Calculated properties

| compound | symmetry | functional | result |
|---|---|---|---|
| Fr2Te5 | C2/m, #12 | HSE06 | theoretical Eg^dir 1.27 eV; theoretical E_gap with SO coupling 1.02 eV; theoretical direct band gap with SOC 1.17 eV |
| Zn6CuPt | R-3m, #166 | r²SCAN | spectral extent of optical hyperbolicity 0.00 eV; average imaginary part of the interband relative permittivity (800–2500 nm) 19 |
| Pt7Ge2B2 | Cmmm, #65 | r²SCAN | Pt 5d electron count per atom (filled states) 8.9; occupied Pt 5d band centre relative to EF -3.85 eV; Ge 4s electron count per atom (filled states) 1.5; occupied Ge 4s band centre relative to EF -9.42 eV; Ge 4p electron count per atom (filled states) 2.7; occupied Ge 4p band centre relative to EF -4.79 eV |
| Y2Pd4InAl | P-3m1 | r²SCAN | interband part of Im ε(ω) at a photon energy of 3 eV 8.7; interband part of Im ε(ω) at a photon energy of 5 eV 7.1 |
| RhMn2O6 | P-31m, #162 | r2SCAN+U+rVV10 | site-resolved magnetic moment (Mn) 2.70 Bohr magnetons; site-resolved magnetic moment (Rh) -0.50 Bohr magnetons; site-resolved magnetic moment (O) -0.08 Bohr magnetons |
| PtNa6Ge2 | R-3m, #166 | r²SCAN | ρλ along the worst axis 137 ×10⁻¹⁶ Ω m² |
| Ca5P4 | Cmce, #64 | r2SCAN shifted to the HSE06 gap | static index of refraction (electronic only) 2.78; high-frequency dielectric constant ε∞ 7.70; n(589 nm) 3.16; optical anisotropy Δn in the long-wavelength limit 0.047; refractive-index anisotropy at 589 nm 0.108; absorption threshold for vertical transitions at α = 1 μm⁻¹ 1.81 eV |
| C18H22I2N2O7 | C2 | r2SCAN+rVV10 | splitting of the top two valence bands 0.00 eV |
| Zn2Ni3La2 | C2/m, #12 | r²SCAN | average partial charge on lanthanum by Bader partitioning 1.35 e; average partial charge on nickel by Bader partitioning -0.73 e; average partial charge on zinc by Bader partitioning -0.26 e |
| NiNaCsH6 | P312, #149 | r²SCAN | me* (∥ ab) 1.8 m_0; electron effective mass along c 1.1 m_0 |
| RhCe | Cmcm, #63 | r²SCAN | theoretical density 9.32 g cm⁻³ |
| Ga4Pt5La2 | Fmmm, #69 | r²SCAN | Ga quadrupolar coupling magnitude 37.8 MHz; highest NQR transition frequency for Ga 19.4 MHz |